DFT results

We ran GGA-PBEsol on the neutral Ca vacancy (V_Ca) in CaLa₂Zn [Immm, no. 71] (36-atom simulation cell) and found that its density of states N(E) averaged over approximately EF ± 0.4 eV is 1.098 states/eV per atom.
When the (100) surface of Ru4NiSi5 [C2/m] (17.6 Å film) is calculated with LDA, the work function φ is 5.10 eV.
When TaNi₅ (110) [C2/m, no. 12] (12.8 Å thick film) is calculated with r²SCAN+rVV10, the density of states N(E) averaged over approximately EF ± 0.2 eV is 0.835 states/eV per atom.
When Hf₂Zr₄Pt₃AuNi₂Al₆ [Cm, no. 8] is calculated with SevenNet-l3i5 (machine-learned potential), the formation energy from the elements is -0.85 eV per atom.
When Mg₂Y₄MnCrB₂ [I4/mmm, no. 139] is calculated with MACE-MPA-0 (machine-learned potential), the shear modulus (VRH average) is 29.04 GPa, the isotropic Young's modulus in the Voigt–Reuss–Hill (VRH) scheme is 73.23 GPa, the highest Γ-point phonon frequency of the simulation cell is 502.1 cm^-1, the Poisson's ratio (Voigt–Reuss–Hill average) is 0.261, the longitudinal sound velocity vl (polycrystalline) is 4.653 km s⁻¹ and the aggregate shear-wave velocity VS is 2.647 km s⁻¹.
We ran r²SCAN on BaSbAsP [Cm, no. 8] and found that its atomic volume is 30.0 Å³ per atom.
When a (001) film of Nb3WMo2 (about 14 Å thick ({110} on the underlying cubic axes), with Co for the outermost Mo) is calculated with GGA-PBEsol (remark: doubtful), the density of states N(E) averaged over approximately EF ± 0.2 eV is 0.847 states/eV per atom.
When a sheet of Cu₂CrS₄ [I-42m, no. 121] (thickness 1 layer) is calculated with optB88-vdW (remark: doubtful: it includes the strain energy of another functional's geometry), the formation energy from the elements is -0.39 eV per atom.
We ran PET-MAD-S 1.6 (machine-learned potential) on a Si dopant on a Ga site (Si_Ga) (next to 4 Sb) in Ga₆AsSb₅ [C2, no. 5] (site fraction 1/24) and found that its substitutional energy is 0.94 eV.
We ran PET-OMAD-S (machine-learned potential) on Zn substituting for Sn in Ti3Sn [Pm-3m] (1 in 8) and found that its substitutional energy is 0.86 eV.
When RuPtNi₂Al₂ (110) [P4mm, no. 99] (9.9 Å thick film) is calculated with r²SCAN+rVV10, the density of states N(E) averaged over approximately EF ± 0.2 eV is 0.818 states/eV per atom.
We ran GGA-PBEsol on the neutral Y vacancy (V_Y) (site 3 of 3) in Y₇Pt₃ [P6₃mc, no. 186] (40-atom supercell, Pt-rich conditions) and found that its energy of formation is 0.67 eV.
When WNi₄ [I4/m, no. 87] is calculated with RPA@r²SCAN, the formation energy from the elements is -0.03 eV per atom.
We ran r²SCAN on the neutral Sc vacancy (V_Sc) (site 1 of 3) in Y₃Sc₅N₈ [C2/m, no. 12] (32-atom simulation cell) and found that its mean outward displacement of first-shell atoms from the defect site is 0.145 Å and its maximum host-atom displacement is 0.172 Å.
We ran MACE-MPA-0+D3(BJ) (machine-learned potential) on ordered InTe₀.₅Se₀.₅ [P-3m1, no. 164] and found that its atomic volume is 32.7 Å³ per atom.
We ran GGA-PBEsol on Zr substituting for Lu in LuMoO4 [C2/c] (1 in 4) and found that its density of states N(E) averaged over approximately EF ± 0.4 eV is 0.307 states/eV per atom, its degree of spin polarisation around EF is 63.74 %, its net spin magnetization integrated over the cell is 4.841 Bohr magnetons and its max. atomic spin moment ms is 0.585 Bohr magnetons.
When ScPd (110) [Cmcm, no. 63] (9.4 Å thick film) is calculated with HSE, the computed energy band gap is 0.00 eV. In experiments on bulk ScPd (CsCl type, Pm-3m), the band gap is 0 eV (a metal, no gap).
We ran HSE12s on Co₂Ge₃O₈ (110) [C2/m, no. 12] (14.7 Å thick film) and found that its computed energy band gap is 3.99 eV.
When the (001) surface of NaErCl4 [P2/c] (10.2 Å film) is calculated with PBEsol+SOC, the net spin moment is 0.47 μB per atom.
When CaMnRuGe₂ [I-4m2, no. 119] is calculated with GGA-PBEsol, the elastic modulus C13 is 77.18 GPa, the elastic modulus C33 is 166.2 GPa, the elastic modulus C44 is 59.37 GPa, the max. atomic spin moment ms is 2.712 Bohr magnetons, the Poisson's ratio (Voigt–Reuss–Hill average) is 0.291 and the longitudinal sound velocity vl (polycrystalline) is 5.140 km s⁻¹.
When MgCu5 [R32] is calculated with GGA-PBEsol, the density of states N(E) averaged over approximately EF ± 0.2 eV is 0.301 states/eV per atom.
When the neutral In vacancy (V_In) in ordered In₀.₅Ga₀.₅P₀.₂₅As₀.₇₅ [Fmm2, no. 42] (32-site supercell, all Δμ = 0 relative to the elemental phases) is calculated with MACE-MPA-0 (machine-learned potential), the energy of formation is 2.24 eV.
We ran HSE on Ag₂GeO₃ [Cmc2₁, no. 36] (remark: doubtful: it relaxed to a cell whose proportions differ from the given one's by over 8%) and found that its computed energy band gap is 1.47 eV. In experiments on Ag2GeO3 (phase not stated), the band gap is 1.8 eV.
When LuIn₅C₃At₆ [P31m, no. 157] is calculated with r²SCAN+D3(BJ), the mass per unit volume is 8.562 g/cm3, the average distance from each atom to its closest neighbor is 2.696 Å, the unit-cell parameter a is 6.630 Å, the c-axis length is 10.42 Å, the average distance from Lu to its 3 nearest neighbors is 2.476 Å and the average distance from In to its 3 nearest neighbors is 2.505 Å.